Computed values

Within r2SCAN meta-GGA, Be₂Co₃Si in P3̄m1, trigonal is found to have a L* (CIELAB colour) of 77, a CIELAB a* of -3, a CIELAB yellow-blue coordinate b* of 8 and a CIE 1976 a,b chroma of 8.
Within r2SCAN meta-GGA, Al₃Zn₃CuPd₂ in P6̄2m, hexagonal is found to have a L* (CIELAB colour) of 84, a CIELAB a* of 1, a CIELAB yellow-blue coordinate b* of 1 and a CIE 1976 a,b chroma of 2.
CuRh₂W in Pmmn, orthorhombic was studied in r2SCAN meta-GGA, where its L* (CIELAB colour) equals 81, its CIELAB a* equals 2, its CIELAB yellow-blue coordinate b* equals -1 and its CIE 1976 a,b chroma equals 2.
Hf4RhPd in Cmmm was studied in r2SCAN meta-GGA, where its L* (CIELAB colour) equals 80, its CIELAB a* equals 1, its CIELAB yellow-blue coordinate b* equals 4 and its CIE 1976 a,b chroma equals 5.
Pd3Au4Zn2 in Immm was studied in r2SCAN meta-GGA, where its L* (CIELAB colour) equals 81, its CIELAB a* equals 1, its CIELAB yellow-blue coordinate b* equals 6 and its CIE 1976 a,b chroma equals 6.
Within r2SCAN meta-GGA, Ti2IrCu in P4/mmm is found to have a L* (CIELAB colour) of 75, a CIELAB a* of 2, a CIELAB yellow-blue coordinate b* of 5 and a CIE 1976 a,b chroma of 5.
LaRhGa5 in P4/mmm was studied in r2SCAN meta-GGA, where its L* (CIELAB colour) equals 82, its CIELAB a* equals -2, its CIELAB yellow-blue coordinate b* equals 3 and its CIE 1976 a,b chroma equals 3.
Within r²SCAN+rVV10, La₆GeS₅ in C2/m, monoclinic is found to have a L* (CIELAB colour) of 57, a CIELAB a* of 7, a CIELAB yellow-blue coordinate b* of 6 and a CIE 1976 a,b chroma of 9.